Q: What does r2SCAN+rVV10 give for wurtzite ZnO ((0001) film at +3% biaxial strain, lowest unconstrained path found for polarization reversal in 48 formula units) (remark: not checked against measurements)?
A: The ferroelectric switching barrier is 51.7 meV per formula unit.

Task: estimate the DFT (PBEsol) result for calcium-doped HfO₂ in the polar Pca2_1 phase, Ca on 3.12% of cation sites with compensating V_O on 1.56% of O sites ((111) epitaxial film, 0% biaxial strain, alloy modeled by one Hf₃₁CaO₆₃ SQS, polarization reversal of 32 formula units along the lowest path found without constraints) (remark: not checked against measurements).
Answer: ferroelectric switching barrier 50.4 meV per formula unit

Task: estimate the DFT (PBEsol) result for dysprosium-doped ZrO₂ in the polar Pca2_1 phase, Dy on 6.25% of cation sites with compensating V_O on 1.56% of O sites (unstressed, a single quasi-random Zr₃₀Dy₂O₆₃ supercell, uniform P reversal in which polar and spacer layers trade places) (remark: not checked against measurements).
Answer: ferroelectric switching barrier 32.5 meV per formula unit, total energy change on polarization reversal with the dopant configuration frozen 16.5 meV per formula unit and spontaneous polarisation along c, taken as half the switched charge 48.2 μC cm⁻²

Q: What does HSE06 on r2SCAN+rVV10 geometries give for ZrO₂:(La,Nb) in the polar Pca2₁ phase, on 6.25% and 6.25% of cation sites respectively (unstressed, one Zr₂₈La₂Nb₂O₆₄ SQS, +P to −P along the lowest unconstrained path located, 32 f.u. switched) (remark: not checked against measurements; its saddle is one of uniform reversal)?
A: The ferroelectric switching barrier is 16.8 meV per formula unit.

Task: estimate the r2SCAN+rVV10 result for wurtzite GaN with In on 33.3% of the cation sites ((0001) film at 0% biaxial strain, one quasi-random Ga32In16N48 cell, lowest unconstrained path found for polarization reversal in 48 formula units) (remark: not checked against measurements).
Answer: ferroelectric switching barrier 109.6 meV per formula unit

Task: estimate the DFT (r2SCAN) result for wurtzite Al₀.₈₃Sc₀.₁₇N doped with 16.7% La on the cation sites (no applied stress, one quasirandom Al₃₂Sc₈La₈N₄₈ supercell, single-domain homogeneous reversal by way of the h-BN-type structure) (remark: not checked against measurements).
Answer: ferroelectric switching barrier 222.7 meV per formula unit, total energy change on polarization reversal with the dopant configuration frozen -22.1 meV per formula unit and spontaneous polarisation along c, taken as half the switched charge 108.5 μC cm⁻²

Task: estimate the r2SCAN+rVV10 result for HfO₂:Ce (Pca2₁, Ce on 6.25% of cation sites) ((111) layer under equibiaxial strain of +1%, one Hf₃₀Ce₂O₆₄ special quasi-random cell, domain-wall-free switching through Pbcm with oxygen displaced across the cation layers) (remark: not checked against measurements).
Answer: ferroelectric switching barrier 172.3 meV per formula unit, total energy change on polarization reversal with the dopant configuration frozen -3.1 meV per formula unit, spontaneous polarisation along c, taken as half the switched charge 70.6 μC cm⁻² and spontaneous polarisation normal to the film surface, P_s,⊥ 40.7 μC cm⁻²

Task: estimate the DFT (r2SCAN) result for Hf₀.₅Zr₀.₅O₂:C (Pca2₁, C on 3.12% of cation sites) (unstressed, one Zr₁₆Hf₁₅CO₆₄ SQS, +P to −P along the lowest unconstrained path located, 32 f.u. switched) (remark: not checked against measurements).
Answer: ferroelectric switching barrier 64.5 meV per formula unit

Q: What does DFT (PBEsol) give for Hf₀.₅Zr₀.₅O₂ in the polar orthorhombic Pca2_1 structure with Mo replacing 12.5% of the cations and 6.25% of the cation sites left empty for charge compensation (0 GPa, one Zr₁₄Hf₁₂Mo₄O₆₄ quasirandom supercell, spatially uniform +P to −P switching, tetragonal pathway) (remark: not checked against measurements; the tetragonal structure is distorted)?
A: The ferroelectric switching barrier is 59.5 meV per formula unit, the total energy change on polarization reversal with the dopant configuration frozen is 19.8 meV per formula unit and the spontaneous polarisation along c, taken as half the switched charge is 36.3 μC cm⁻².

Task: estimate the HSE06 on r2SCAN+rVV10 geometries result for wurtzite Al₀.₇₅Sc₀.₂₅N doped with 16.7% Y on the cation sites ((0001) epitaxial film, -2% biaxial strain, alloy modeled by one Al₂₈Sc₁₂Y₈N₄₈ SQS, polarization reversal of 48 formula units along the lowest path found without constraints) (remark: not checked against measurements).
Answer: ferroelectric switching barrier 46.1 meV per formula unit

Q: What does DFT (r2SCAN) give for polar orthorhombic (Pca21) HfO2 with Si on 6.25% of the cation sites ((111) film at -1% biaxial strain, one quasi-random Hf30Si2O64 cell, uniform polarization reversal with oxygen crossing the cation planes, through Pbcm) (remark: not checked against measurements)?
A: The ferroelectric switching barrier is 199.9 meV per formula unit, the total energy change on polarization reversal with the dopant configuration frozen is -4.7 meV per formula unit and the spontaneous polarisation along c, taken as half the switched charge is 84.2 μC cm⁻².

Q: What does DFT (r2SCAN) give for wurtzite GaN doped with 4.17% Nd on the cation sites (no applied stress, one quasirandom Ga₄₆Nd₂N₄₈ supercell, single-domain homogeneous reversal by way of the h-BN-type structure) (remark: not checked against measurements)?
A: The ferroelectric switching barrier is 469.8 meV per formula unit, the total energy change on polarization reversal with the dopant configuration frozen is 0.0 meV per formula unit and the spontaneous polarisation along c, taken as half the switched charge is 130.4 μC cm⁻².

Q: What does DFT (PBEsol) give for gadolinium-doped ZrO₂ in the polar Pca2_1 phase, Gd on 6.25% of cation sites with compensating V_O on 1.56% of O sites ((001) epitaxial film, -3% biaxial strain, alloy modeled by one Zr₃₀Gd₂O₆₃ SQS, polarization reversal of 32 formula units along the lowest path found without constraints) (remark: not checked against measurements; the path passes a structure below both polar states)?
A: The ferroelectric switching barrier is 21.1 meV per formula unit.

Q: What does DFT (PBEsol) give for lead-doped HfO₂ in the polar Pca2_1 phase, Pb on 6.25% of cation sites with compensating V_O on 3.12% of O sites (0 GPa, one Hf₃₀Pb₂O₆₂ quasirandom supercell, spatially uniform +P to −P switching, tetragonal pathway) (remark: not checked against measurements; the tetragonal structure is distorted)?
A: The ferroelectric switching barrier is 87.5 meV per formula unit, the total energy change on polarization reversal with the dopant configuration frozen is 80.4 meV per formula unit and the spontaneous polarisation along c, taken as half the switched charge is 43.3 μC cm⁻².

Task: estimate the r2SCAN+rVV10 result for polar orthorhombic (Pca21) Hf0.5Zr0.5O2 with Al on 6.25% of the cation sites, Ce on 3.12% of the cation sites and compensating vacancies on 1.56% of the O sites (stress-free, one quasi-random Zr15Hf14Al2CeO63 cell, uniform polarization reversal with oxygen crossing the cation planes, through Pbcm) (remark: not checked against measurements).
Answer: ferroelectric switching barrier 146.5 meV per formula unit, total energy change on polarization reversal with the dopant configuration frozen 25.3 meV per formula unit and spontaneous polarisation along c, taken as half the switched charge 74.3 μC cm⁻²

Q: What does r2SCAN+rVV10 give for lanthanum-doped Hf₀.₅Zr₀.₅O₂ in the polar Pca2_1 phase, La on 6.25% of cation sites with compensating V_O on 1.56% of O sites (0 GPa, one Hf₁₅Zr₁₅La₂O₆₃ quasirandom supercell, spatially uniform +P to −P switching, tetragonal pathway) (remark: not checked against measurements; the tetragonal structure is distorted)?
A: The ferroelectric switching barrier is 58.8 meV per formula unit, the total energy change on polarization reversal with the dopant configuration frozen is 44.4 meV per formula unit and the spontaneous polarisation along c, taken as half the switched charge is 47.2 μC cm⁻².

Task: estimate the DFT (r2SCAN) result for wurtzite GaN with Nd on 8.33% of the cation sites (stress-free, one quasi-random Ga44Nd4N48 cell, lowest unconstrained path found for polarization reversal in 48 formula units) (remark: not checked against measurements).
Answer: ferroelectric switching barrier 88.0 meV per formula unit

Q: What does r2SCAN+rVV10 give for wurtzite AlN alloyed with Ca and Hf at 12.5% and 12.5% of the cation sites, respectively (unstressed, one Al₃₆Ca₆Hf₆N₄₈ SQS, +P to −P along the lowest unconstrained path located, 48 f.u. switched) (remark: not checked against measurements)?
A: The ferroelectric switching barrier is 61.4 meV per formula unit.

Task: estimate the DFT (LDA) result for polar orthorhombic (Pca21) Hf0.5Zr0.5O2 with Ge on 6.25% of the cation sites ((001) film at -3% biaxial strain, one quasi-random Hf15Zr15Ge2O64 cell, uniform polarization reversal with oxygen crossing the cation planes, through Pbcm) (remark: not checked against measurements).
Answer: ferroelectric switching barrier 107.5 meV per formula unit, total energy change on polarization reversal with the dopant configuration frozen 1.4 meV per formula unit and spontaneous polarisation along c, taken as half the switched charge 72.8 μC cm⁻²

Task: estimate the DFT (LDA) result for wurtzite Al0.67Sc0.33N with B on 8.33% of the cation sites ((0001) film at -3% biaxial strain, one quasi-random Al28Sc16B4N48 cell, uniform polarization reversal through the layered hexagonal structure) (remark: not checked against measurements).
Answer: ferroelectric switching barrier 301.9 meV per formula unit and total energy change on polarization reversal with the dopant configuration frozen 13.4 meV per formula unit

Task: estimate the DFT (LDA) result for wurtzite GaN alloyed with Sr and Ti at 12.5% and 12.5% of the cation sites, respectively (no applied stress, one quasirandom Ga₃₆Sr₆Ti₆N₄₈ supercell, single-domain homogeneous reversal by way of the h-BN-type structure) (remark: not checked against measurements).
Answer: ferroelectric switching barrier 333.8 meV per formula unit, total energy change on polarization reversal with the dopant configuration frozen -3.2 meV per formula unit and spontaneous polarisation along c, taken as half the switched charge 125.4 μC cm⁻²

Q: What does HSE06 on r2SCAN+rVV10 geometries give for wurtzite AlN doped with 33.3% In on the cation sites ((0001) epitaxial film, 0% biaxial strain, alloy modeled by one Al₃₂In₁₆N₄₈ SQS, polarization reversal of 48 formula units along the lowest path found without constraints) (remark: not checked against measurements)?
A: The ferroelectric switching barrier is 87.7 meV per formula unit.

Q: What does HSE06 on r2SCAN+rVV10 geometries give for wurtzite Al0.67Sc0.33N with In on 8.33% of the cation sites (stress-free, one quasi-random Al28Sc16In4N48 cell, uniform polarization reversal through the layered hexagonal structure) (remark: not checked against measurements)?
A: The ferroelectric switching barrier is 103.6 meV per formula unit.

Q: What does DFT (PBEsol) give for strontium-doped HfO₂ in the polar Pca2_1 phase, Sr on 3.12% of cation sites with compensating V_O on 1.56% of O sites (+1% biaxially strained (111) film, disorder represented by a single Hf₃₁SrO₆₃ SQS, concerted polarization flip along the tetragonal pathway) (remark: not checked against measurements; the tetragonal structure is distorted)?
A: The ferroelectric switching barrier is 57.1 meV per formula unit, the total energy change on polarization reversal with the dopant configuration frozen is 21.7 meV per formula unit and the spontaneous polarisation along c, taken as half the switched charge is 47.5 μC cm⁻².

Task: estimate the DFT (r2SCAN) result for ZrO₂:Ti (Pca2₁, Ti on 6.25% of cation sites) ((111) layer under equibiaxial strain of -2%, one Zr₃₀Ti₂O₆₄ special quasi-random cell, domain-wall-free switching through Pbcm with oxygen displaced across the cation layers) (remark: not checked against measurements).
Answer: ferroelectric switching barrier 112.1 meV per formula unit, total energy change on polarization reversal with the dopant configuration frozen -4.8 meV per formula unit and spontaneous polarisation along c, taken as half the switched charge 67.4 μC cm⁻²

Task: estimate the r2SCAN+rVV10 result for hexagonal wurtzite Zn₀.₆₇Mg₀.₃₃O with 2.08% oxygen deficiency in the form of uncompensated vacancies (unstressed, one Zn₃₂Mg₁₆O₄₇ SQS, +P to −P along the lowest unconstrained path located, 48 f.u. switched) (remark: not checked against measurements; its saddle is one of uniform reversal).
Answer: ferroelectric switching barrier 51.9 meV per formula unit

Q: What does r2SCAN+rVV10 give for wurtzite GaN doped with 16.7% Sc on the cation sites (ε = +3% (biaxial), (0001) film, Ga₄₀Sc₈N₄₈ SQS supercell, collective wurtzite-to-wurtzite inversion via the layered-hexagonal geometry) (remark: not checked against measurements)?
A: The ferroelectric switching barrier is 300.0 meV per formula unit and the total energy change on polarization reversal with the dopant configuration frozen is 0.0 meV per formula unit.

Q: What does r2SCAN+rVV10 give for wurtzite AlN alloyed with Li and Ti at 4.17% and 8.33% of the cation sites, respectively (unstressed, one Al₄₂Ti₄Li₂N₄₈ SQS, +P to −P along the lowest unconstrained path located, 48 f.u. switched) (remark: not checked against measurements)?
A: The ferroelectric switching barrier is 69.6 meV per formula unit.

Q: What does r2SCAN+rVV10 give for wurtzite GaN doped with 33.3% La on the cation sites (ε = +1% (biaxial), (0001) film, Ga₃₂La₁₆N₄₈ SQS supercell, collective wurtzite-to-wurtzite inversion via the layered-hexagonal geometry) (remark: not checked against measurements)?
A: The ferroelectric switching barrier is 301.5 meV per formula unit, the total energy change on polarization reversal with the dopant configuration frozen is 4.5 meV per formula unit and the spontaneous polarisation along c, taken as half the switched charge is 106.4 μC cm⁻².

Q: What does r2SCAN+rVV10 give for wurtzite AlN doped with 8.33% Nd on the cation sites (no applied stress, one quasirandom Al₄₄Nd₄N₄₈ supercell, single-domain homogeneous reversal by way of the h-BN-type structure) (remark: not checked against measurements)?
A: The ferroelectric switching barrier is 260.5 meV per formula unit, the total energy change on polarization reversal with the dopant configuration frozen is 1.0 meV per formula unit and the spontaneous polarisation along c, taken as half the switched charge is 127.4 μC cm⁻².

Q: What does DFT (PBEsol) give for polar orthorhombic (Pca21) HfO2 with Y on 3.12% of the cation sites and Nb on 3.12% of the cation sites (stress-free, one quasi-random Hf30YNbO64 cell, uniform polarization reversal through the tetragonal structure) (remark: not checked against measurements)?
A: The ferroelectric switching barrier is 70.2 meV per formula unit, the total energy change on polarization reversal with the dopant configuration frozen is -1.5 meV per formula unit and the spontaneous polarisation along c, taken as half the switched charge is 54.2 μC cm⁻².

Task: estimate the r2SCAN+rVV10 result for Pca2₁ ZrO₂ with 3.12% Ta on cation sites and 1.56% N on anion sites (zero external stress, single Zr₃₁TaO₆₃N SQS cell, concerted ferroelectric switching by O migration across the cation layers via Pbcm) (remark: not checked against measurements).
Answer: ferroelectric switching barrier 128.6 meV per formula unit, total energy change on polarization reversal with the dopant configuration frozen 3.7 meV per formula unit and spontaneous polarisation along c, taken as half the switched charge 66.4 μC cm⁻²